Calculated properties

## Sr2NBr (P63/mmc)
r2SCAN+rVV10 shifted to the HSE06 gap results
optical absorption edge at 1 μm⁻¹ (direct transitions only): 3.06 eV
calculated onset energy in excess of the band gap Eg: 0.09 eV
optical absorption edge at 10 μm⁻¹ (direct transitions only): 3.51 eV
optical absorption coefficient for vertical transitions at a wavelength of 589 nm: 0.00 per μm
ideal solar conversion efficiency of a 0.5 micron thick PV cell without phonon-assisted absorption: 3.7 %

## C20H14CuO10 (P-1, triclinic)
r2SCAN+rVV10 shifted to the HSE06 gap results
optical absorption edge at 1 μm⁻¹ (direct transitions only): 3.90 eV
calculated onset energy in excess of the band gap Eg: 0.51 eV
optical absorption edge at 10 μm⁻¹ (direct transitions only): 4.49 eV
optical absorption coefficient for vertical transitions at a wavelength of 589 nm: 0.00 per μm
ideal solar conversion efficiency of a 0.5 micron thick PV cell without phonon-assisted absorption: 0.1 %

## Sr3P6O6N8 (P-3, trigonal)
r2SCAN shifted to the HSE06 gap results
optical absorption edge at 1 μm⁻¹ (direct transitions only): 6.68 eV
calculated onset energy in excess of the band gap Eg: 0.67 eV
optical absorption edge at 10 μm⁻¹ (direct transitions only): 7.22 eV
optical absorption coefficient for vertical transitions at a wavelength of 589 nm: 0.00 per μm
ideal solar conversion efficiency of a 0.5 micron thick PV cell without phonon-assisted absorption: 0.0 %

## Mo2KO2F9 (P2/c, monoclinic)
r2SCAN+rVV10 shifted to the HSE06 gap results
optical absorption edge at 1 μm⁻¹ (direct transitions only): 5.47 eV
calculated onset energy in excess of the band gap Eg: 0.09 eV
optical absorption edge at 10 μm⁻¹ (direct transitions only): 6.27 eV
optical absorption coefficient for vertical transitions at a wavelength of 589 nm: 0.00 per μm
ideal solar conversion efficiency of a 0.5 micron thick PV cell without phonon-assisted absorption: 0.0 %

## Ti2In3FeO10 (P2_1, monoclinic)
r2SCAN+U shifted to the HSE06 gap results
optical absorption edge at 1 μm⁻¹ (direct transitions only): 3.85 eV
calculated onset energy in excess of the band gap Eg: 0.28 eV
optical absorption edge at 10 μm⁻¹ (direct transitions only): 4.30 eV
optical absorption coefficient for vertical transitions at a wavelength of 589 nm: 0.00 per μm
ideal solar conversion efficiency of a 0.5 micron thick PV cell without phonon-assisted absorption: 0.2 %

## ZrTlLiBr6 (P-31c, trigonal)
r2SCAN+rVV10 shifted to the HSE06 gap results
optical absorption edge at 1 μm⁻¹ (direct transitions only): 3.33 eV
calculated onset energy in excess of the band gap Eg: 0.36 eV
optical absorption edge at 10 μm⁻¹ (direct transitions only): 3.42 eV
optical absorption coefficient for vertical transitions at a wavelength of 589 nm: 0.00 per μm
ideal solar conversion efficiency of a 0.5 micron thick PV cell without phonon-assisted absorption: 2.1 %

## Mg4Sb2O9 (P-3c1, trigonal)
r2SCAN shifted to the HSE06 gap results
optical absorption edge at 1 μm⁻¹ (direct transitions only): 4.90 eV
calculated onset energy in excess of the band gap Eg: 0.07 eV
optical absorption edge at 10 μm⁻¹ (direct transitions only): 5.46 eV
optical absorption coefficient for vertical transitions at a wavelength of 589 nm: 0.00 per μm
ideal solar conversion efficiency of a 0.5 micron thick PV cell without phonon-assisted absorption: 0.0 %

## CrPb2SrF8 (P-1, triclinic)
r2SCAN+U shifted to the HSE06 gap results
optical absorption edge at 1 μm⁻¹ (direct transitions only): 4.28 eV
calculated onset energy in excess of the band gap Eg: 0.49 eV
optical absorption edge at 10 μm⁻¹ (direct transitions only): 6.53 eV
optical absorption coefficient for vertical transitions at a wavelength of 589 nm: 0.00 per μm
ideal solar conversion efficiency of a 0.5 micron thick PV cell without phonon-assisted absorption: 0.0 %

## Na5NiO2S (P4/mmm)
r2SCAN shifted to the HSE06 gap results
optical absorption edge at 1 μm⁻¹ (direct transitions only): 2.83 eV
calculated onset energy in excess of the band gap Eg: 0.03 eV
optical absorption edge at 10 μm⁻¹ (direct transitions only): 3.99 eV
optical absorption coefficient for vertical transitions at a wavelength of 589 nm: 0.00 per μm
ideal solar conversion efficiency of a 0.5 micron thick PV cell without phonon-assisted absorption: 1.9 %

## TiBaTl2F8 (P2/m, monoclinic)
r2SCAN shifted to the HSE06 gap results
optical absorption edge at 1 μm⁻¹ (direct transitions only): 4.27 eV
calculated onset energy in excess of the band gap Eg: 0.22 eV
optical absorption edge at 10 μm⁻¹ (direct transitions only): 4.56 eV
optical absorption coefficient for vertical transitions at a wavelength of 589 nm: 0.00 per μm
ideal solar conversion efficiency of a 0.5 micron thick PV cell without phonon-assisted absorption: 0.0 %

## C12H15Cl2NO2S (Cc, monoclinic)
r2SCAN+rVV10 shifted to the HSE06 gap results
optical absorption edge at 1 μm⁻¹ (direct transitions only): 4.83 eV
calculated onset energy in excess of the band gap Eg: 0.02 eV
optical absorption edge at 10 μm⁻¹ (direct transitions only): 4.84 eV
optical absorption coefficient for vertical transitions at a wavelength of 589 nm: 0.00 per μm
ideal solar conversion efficiency of a 0.5 micron thick PV cell without phonon-assisted absorption: 0.0 %

## LaTlLi2O4 (I-42m, tetragonal)
r2SCAN shifted to the HSE06 gap results
optical absorption edge at 1 μm⁻¹ (direct transitions only): 3.43 eV
calculated onset energy in excess of the band gap Eg: 0.26 eV
optical absorption edge at 10 μm⁻¹ (direct transitions only): 3.72 eV
optical absorption coefficient for vertical transitions at a wavelength of 589 nm: 0.00 per μm
ideal solar conversion efficiency of a 0.5 micron thick PV cell without phonon-assisted absorption: 1.4 %

## PbPF6Br (P1, triclinic)
r2SCAN shifted to the HSE06 gap results
optical absorption edge at 1 μm⁻¹ (direct transitions only): 4.78 eV
calculated onset energy in excess of the band gap Eg: 0.15 eV
optical absorption edge at 10 μm⁻¹ (direct transitions only): 4.80 eV
optical absorption coefficient for vertical transitions at a wavelength of 589 nm: 0.00 per μm
ideal solar conversion efficiency of a 0.5 micron thick PV cell without phonon-assisted absorption: 0.0 %

## InPS4 (P-1, triclinic)
r2SCAN+rVV10 shifted to the HSE06 gap results
optical absorption edge at 1 μm⁻¹ (direct transitions only): 3.03 eV
calculated onset energy in excess of the band gap Eg: 0.19 eV
optical absorption edge at 10 μm⁻¹ (direct transitions only): 3.47 eV
optical absorption coefficient for vertical transitions at a wavelength of 589 nm: 0.00 per μm
ideal solar conversion efficiency of a 0.5 micron thick PV cell without phonon-assisted absorption: 3.9 %

## GaZrF5 (C2/c)
r2SCAN shifted to the HSE06 gap results
optical absorption edge at 1 μm⁻¹ (direct transitions only): 5.08 eV
calculated onset energy in excess of the band gap Eg: 0.52 eV
optical absorption edge at 10 μm⁻¹ (direct transitions only): 5.35 eV
optical absorption coefficient for vertical transitions at a wavelength of 589 nm: 0.00 per μm
ideal solar conversion efficiency of a 0.5 micron thick PV cell without phonon-assisted absorption: 0.0 %

## Na3Cd2AuO6 (C2/m)
r2SCAN shifted to the HSE06 gap results
optical absorption edge at 1 μm⁻¹ (direct transitions only): 3.30 eV
calculated onset energy in excess of the band gap Eg: 0.38 eV
optical absorption edge at 10 μm⁻¹ (direct transitions only): 3.58 eV
optical absorption coefficient for vertical transitions at a wavelength of 589 nm: 0.00 per μm
ideal solar conversion efficiency of a 0.5 micron thick PV cell without phonon-assisted absorption: 2.0 %